| formula | case | functional | remark | result |
|---|---|---|---|---|
| the aqueous oxidation of the Si-H bond of SiH(GeH3)2-H (a cluster model of SiGe) by peracetic acid with HF | 3 further explicit waters, etchant at 1 mol/L, its parts already together, one-step oxidation | ωB97M-V/SMD//B3LYP-D4 | this method missed its lab check | electronic energy of the reactant complex relative to the isolated reactants -25.3 kJ/mol; electronic energy of the transition state relative to the separated reactants (Si-O forms, H-O forms, Si-H breaks, O-O breaks and 4 H transfers) 97.9 kJ/mol; electronic energy change from the isolated reactants to the product complex -450.6 kJ/mol |
| the aqueous cleavage of the Si-Ge bond of SiH2(GeH3)-GeH3 (a cluster model of SiGe) by water | 2 further explicit waters, in pure water, direct path with no adduct | ωB97M-V/SMD//B3LYP-D4 | this method missed its lab check | electronic energy of the reactant complex relative to the isolated reactants -21.0 kJ/mol; Eel(INT, bond broken, new group on the center) − Eel(separated reactants) 66.4 kJ/mol; second-step (2 H transfers) transition-state electronic energy relative to the reactants at infinite separation 75.7 kJ/mol; electronic energy change from the isolated reactants to the product complex -68.3 kJ/mol |
| the aqueous cleavage of the Hf-O bond of Hf(OH)3-OY(OH)2(H2O) (a cluster model of doped or mixed HfO2) by acid hydrolysis with H3O⁺ | 3 further explicit waters, etchant at 1 mol/L, hydrolysis | ωB97M-V/SMD//B3LYP-D4 | this method missed its lab check; includes the metal's uptake of water; the metal may hold too few waters; forms with a further bridge, which can be much lower, were left out | electronic energy of the reactant complex relative to the isolated reactants -239.0 kJ/mol |
| aqueous V-O scission with HF as the etching species (VO(OH)2-OVO(OH)2 cluster for V2O5) | pathway with the entering group first bound to the metal, at 1 M etchant with 3 more explicit waters | ωB97M-V/SMD//B3LYP-D4 | this method missed its lab check; includes the metal's uptake of water; the metal may hold too few waters; forms with a further bridge, which can be much lower, were left out | electronic energy of the reactant complex relative to the isolated reactants -28.0 kJ/mol; ΔEel(INT1, bond intact, new non-aqua ligand on the metal) vs. separated reactants -69.0 kJ/mol; electronic energy of TS2 (H transfer) relative to the separated reactants -30.7 kJ/mol; relative electronic energy of intermediate 2 with the bond uncleaved and a new ligand other than water at the metal center (separated reactants = 0) -54.6 kJ/mol; relative electronic energy of TS3 (V-O scission, separated reactants set to zero) -28.6 kJ/mol |
| the aqueous cleavage of the Si-Si bond of Si(SiH3)F2-SiH3 (a cluster model of silicon) by HF2⁻ | 4 further explicit waters, etchant at 1 mol/L, associative path | ωB97M-V/SMD//B3LYP-D4 | this method missed its lab check | electronic energy of the reactant complex relative to the isolated reactants -39.3 kJ/mol; electronic energy of the first intermediate (adduct) relative to the separated reactants -62.1 kJ/mol; electronic energy of the second transition state relative to the separated reactants, Si-F forms and H transfer -31.4 kJ/mol; electronic energy of the addition intermediate Int2 relative to the separated-reactant asymptote -55.3 kJ/mol; electronic energy of the third transition state relative to the separated reactants (Si-Si breaks) -18.9 kJ/mol; ΔE(INT3) from separated reactants, cleaved bond and new group on the center -38.1 kJ/mol |
| the aqueous cleavage of the Hf-N bond of HfF3-NH2 (a cluster model of the oxidised surface of a nitride of Hf) by HCl | 3 further explicit waters, etchant at 1 mol/L, its parts already together, a path on which the metal first binds the new group | ωB97M-V/SMD//B3LYP-D4 | this method missed its lab check; includes the metal's uptake of water; the metal may hold too few waters | electronic energy of the reactant complex relative to the isolated reactants -240.9 kJ/mol; electronic energy of transition state 1 (hafnium–chlorine bond formation) referenced to the infinitely separated reactants -230.3 kJ/mol; Eel(intermediate) − Eel(separated reactants) with the bond intact and a new non-H2O ligand on the metal -244.1 kJ/mol; E_elec(TS2, Hf–N breaking and H transfer) − E_elec(separated reactants) -206.1 kJ/mol; electronic energy change from the isolated reactants to the product complex -259.6 kJ/mol |
| the aqueous cleavage of the Si-H bond of Si(SiH3)(OH)2-H (a cluster model of silicon) by F⁻ with NH4⁺ | 3 further explicit waters, etchant at 1 mol/L, its parts already together, associative path | ωB97M-V/SMD//B3LYP-D4 | this method missed its lab check | electronic energy of the reactant complex relative to the isolated reactants -53.1 kJ/mol; electronic energy of transition state 1 (silicon–fluorine bond formation) referenced to the infinitely separated reactants -28.0 kJ/mol; adduct-intermediate electronic energy measured from the reactants at infinite separation -48.8 kJ/mol; electronic energy of the second transition state (Si–H bond breaking with hydrogen transfer) with respect to the isolated reactants 14.1 kJ/mol; electronic energy change from the isolated reactants to the product complex -102.4 kJ/mol |
| the aqueous cleavage of the Mo-O bond of MoO2(OH)-OMoO2OH (a cluster model of MoO3) by OH⁻ | 1 further explicit water, etchant at 1 mol/L, hydrolysis | ωB97M-V/SMD//B3LYP-D4 | this method missed its lab check; includes the metal's uptake of water; the metal may hold too few waters; with so few waters the separated reactants lie too high, so the etchant seems too reactive; forms with a further bridge, which can be much lower, were left out | electronic energy of the reactant complex relative to the isolated reactants -183.2 kJ/mol; ΔE_elec(TS, Mo–O cleavage) vs. separated reactants -158.2 kJ/mol; electronic energy change from the isolated reactants to the product complex -161.6 kJ/mol |